DFT results

Within r2SCAN, a neutral Ga vacancy (VGa) (site 1 of 3) in tetragonal Ba2Zn3Ga4Sn in P-4m2, #115 (supercell size: 30 atoms) is found to have an avg. 1NN radial relaxation around the defect (+ outward, − inward) of 0.061 angstrom and a largest displacement of a host atom of 0.252 angstrom. A neutral Sn-on-Cd antisite defect (SnCd) in orthorhombic Pb2CdSnS4 in Pmm2, #25 (supercell size: 32 atoms) was studied in r2SCAN, where its avg. 1NN radial relaxation around the defect (+ outward, − inward) equals 0.091 angstrom and its largest displacement of a host atom equals 0.113 angstrom. A neutral Sc-on-Co antisite defect (ScCo) in cubic ScCo2 in Fd-3m, #227 (supercell size: 24 atoms) was studied in r2SCAN, where its avg. 1NN radial relaxation around the defect (+ outward, − inward) equals 0.080 angstrom and its largest displacement of a host atom equals 0.102 angstrom. A neutral S vacancy (VS) (site 4 of 8) in trigonal ZrWMo2S8 in P3m1, #156 (supercell size: 36 atoms) was studied in r2SCAN+rVV10, where its avg. 1NN radial relaxation around the defect (+ outward, − inward) equals 0.029 angstrom and its largest displacement of a host atom equals 0.124 angstrom. Within HSE06, a neutral Te-on-Hg antisite (next to 1 Se and 3 Te) in Cd4Hg2SeTe5 in P3m1 (36-atom cell) is found to have an avg. 1NN radial relaxation around the defect (+ outward, − inward) of 0.155 angstrom and a largest displacement of a host atom of 0.425 angstrom. Within r2SCAN, a neutral Ge-on-Cr antisite in CrGeO4 in I41md (36-atom cell) is found to have an avg. 1NN radial relaxation around the defect (+ outward, − inward) of -0.013 angstrom and a largest displacement of a host atom of 0.024 angstrom. A neutral Rh-on-P antisite defect (RhP) in tetragonal BaRh2P2 in I4/mmm, #139 (supercell size: 25 atoms) was studied in r2SCAN, where its avg. 1NN radial relaxation around the defect (+ outward, − inward) equals -0.076 angstrom and its largest displacement of a host atom equals 0.363 angstrom. A neutral Pt vacancy (VPt) (site 3 of 4) in tetragonal Ti2Pt9Ge in P4/mmm, #123 (supercell size: 24 atoms) was studied in r2SCAN, where its avg. 1NN radial relaxation around the defect (+ outward, − inward) equals -0.040 angstrom and its largest displacement of a host atom equals 0.077 angstrom. Within r2SCAN, a neutral B-on-Al antisite defect (BAl) (site 1 of 5) in trigonal Al5BN3As3 in P3m1, #156 (supercell size: 48 atoms) (remark: doubtful: the result may have an error that comes from the set-up or the analysis) is found to have an avg. 1NN radial relaxation around the defect (+ outward, − inward) of -0.424 angstrom. Within r2SCAN, a neutral Nb-on-Zr antisite defect (NbZr) (site 1 of 2) in monoclinic Zr3Nb2N5 in C2/m, #12 (supercell size: 30 atoms) is found to have an avg. 1NN radial relaxation around the defect (+ outward, − inward) of 0.012 angstrom and a largest displacement of a host atom of 0.210 angstrom. Within r2SCAN, a neutral As vacancy (VAs) (site 5 of 5) in orthorhombic InGa6As5Sb2 in Imm2, #44 (supercell size: 28 atoms) is found to have an avg. 1NN radial relaxation around the defect (+ outward, − inward) of -0.146 angstrom and a largest displacement of a host atom of 1.030 angstrom. Within r2SCAN, a neutral Y vacancy (VY) (next to 3 S and 3 Te) in triclinic Y3Te2S2 in P-1, #2 (supercell size: 35 atoms) is found to have an avg. 1NN radial relaxation around the defect (+ outward, − inward) of 0.057 angstrom and a largest displacement of a host atom of 0.177 angstrom. Within r2SCAN, a neutral Ag-on-Sc antisite defect (AgSc) in tetragonal ScPdAuAg in I-4m2, #119 (supercell size: 32 atoms) is found to have an avg. 1NN radial relaxation around the defect (+ outward, − inward) of 0.005 angstrom and a largest displacement of a host atom of 0.055 angstrom. A neutral Cu vacancy (VCu) (14-fold site) in monoclinic Ti4TaRu3Cu2 in Cm, #8 (supercell size: 30 atoms) was studied in r2SCAN, where its avg. 1NN radial relaxation around the defect (+ outward, − inward) equals -0.025 angstrom and its largest displacement of a host atom equals 0.090 angstrom. A neutral S vacancy (VS) (next to 2 Ti and 1 W) in orthorhombic Ti2WMoS8 in Pmm2, #25 (supercell size: 24 atoms) was studied in r2SCAN+D3(BJ), where its avg. 1NN radial relaxation around the defect (+ outward, − inward) equals 0.210 angstrom and its largest displacement of a host atom equals 0.496 angstrom. Within r2SCAN, a neutral Ag vacancy in Li2CaAg2As2 in R-3m (28-atom cell) is found to have an avg. 1NN radial relaxation around the defect (+ outward, − inward) of -0.203 angstrom and a largest displacement of a host atom of 0.366 angstrom. Within r2SCAN, a neutral Pt vacancy (VPt) (12-fold site) in tetragonal Pt4Si in P4/nmm, #129 (supercell size: 40 atoms) is found to have an avg. 1NN radial relaxation around the defect (+ outward, − inward) of -0.026 angstrom and a largest displacement of a host atom of 0.055 angstrom. A neutral Zn-on-Pd antisite (site 3 of 5) in ScPd14Zn in P4/mmm (32-atom cell) was studied in r2SCAN, where its avg. 1NN radial relaxation around the defect (+ outward, − inward) equals -0.024 angstrom and its largest displacement of a host atom equals 0.045 angstrom. A neutral Pt-on-Ca antisite defect (PtCa) in rhombohedral Ca2Pt3Cu in R-3m, #166 (supercell size: 24 atoms) was studied in r2SCAN, where its avg. 1NN radial relaxation around the defect (+ outward, − inward) equals -0.061 angstrom and its largest displacement of a host atom equals 0.242 angstrom. A neutral N vacancy (VN) (site 2 of 3) in monoclinic Ga2Al4N3P3 in Cm, #8 (supercell size: 24 atoms) was studied in r2SCAN, where its avg. 1NN radial relaxation around the defect (+ outward, − inward) equals -0.005 angstrom and its largest displacement of a host atom equals 0.109 angstrom. A neutral Ni-on-Ga antisite defect (NiGa) (next to 3 Ni and 3 Pd) in trigonal La2Pd3NiGa2 in P3m1, #156 (supercell size: 32 atoms) was studied in r2SCAN, where its avg. 1NN radial relaxation around the defect (+ outward, − inward) equals -0.029 angstrom and its largest displacement of a host atom equals 0.081 angstrom. Within r2SCAN, a neutral Fe-on-Cr antisite in Cr2FeGaN in P4/mmm (30-atom cell) is found to have an avg. 1NN radial relaxation around the defect (+ outward, − inward) of -0.025 angstrom. A neutral Te vacancy (VTe) in rhombohedral AgNiTe2 in R-3m, #166 (supercell size: 28 atoms) was studied in r2SCAN, where its avg. 1NN radial relaxation around the defect (+ outward, − inward) equals 0.062 angstrom and its largest displacement of a host atom equals 0.677 angstrom. Within r2SCAN+D3(BJ), a neutral Se vacancy (next to 3 Ti) in Hf3TiS4Se4 in P-3m1 (36-atom cell) is found to have an avg. 1NN radial relaxation around the defect (+ outward, − inward) of 0.349 angstrom and a largest displacement of a host atom of 0.376 angstrom. Within r2SCAN, a neutral Ga vacancy in Zn3GaAlN4 in Cc (36-atom cell) is found to have an avg. 1NN radial relaxation around the defect (+ outward, − inward) of 0.289 angstrom and a largest displacement of a host atom of 0.483 angstrom. Within r2SCAN, a neutral Nb-on-Ta antisite defect (NbTa) in orthorhombic Li2TaNbO6 in Pmm2, #25 (supercell size: 40 atoms) is found to have an avg. 1NN radial relaxation around the defect (+ outward, − inward) of 0.001 angstrom and a largest displacement of a host atom of 0.013 angstrom. A neutral Cl vacancy (site 3 of 3) in RbCrCl3 in C2/c (40-atom cell) was studied in r2SCAN (remark: not the ground state), where its avg. 1NN radial relaxation around the defect (+ outward, − inward) equals 0.363 angstrom and its largest displacement of a host atom equals 0.555 angstrom. A neutral W-on-Co antisite defect (WCo) in orthorhombic WMoRu5Co in Amm2, #38 (supercell size: 32 atoms) was studied in r2SCAN, where its avg. 1NN radial relaxation around the defect (+ outward, − inward) equals 0.047 angstrom and its largest displacement of a host atom equals 0.115 angstrom. A neutral Al vacancy (VAl) (site 1 of 3) in rhombohedral Al7P4Sb3 in R3, #146 (supercell size: 42 atoms) was studied in r2SCAN, where its avg. 1NN radial relaxation around the defect (+ outward, − inward) equals 0.059 angstrom and its largest displacement of a host atom equals 0.268 angstrom. A neutral Pd vacancy (Vac_Pd) in monoclinic Ti3VPdSi3 in Pm, #6 (supercell size: 32 atoms) was studied in r2SCAN, where its avg. 1NN radial relaxation around the defect (+ outward, − inward) equals -0.077 angstrom and its largest displacement of a host atom equals 0.473 angstrom. A neutral Pt-on-Ag antisite defect (PtAg) in trigonal PtPd2Ag3 in P-3m1, #164 (supercell size: 36 atoms) was studied in r2SCAN, where its avg. 1NN radial relaxation around the defect (+ outward, − inward) equals -0.018 angstrom and its largest displacement of a host atom equals 0.054 angstrom. A neutral Si vacancy (VSi) (5-fold site) in tetragonal Ca2MgPt4Si3 in P-4m2, #115 (supercell size: 30 atoms) was studied in r2SCAN, where its avg. 1NN radial relaxation around the defect (+ outward, − inward) equals 0.069 angstrom and its largest displacement of a host atom equals 0.345 angstrom.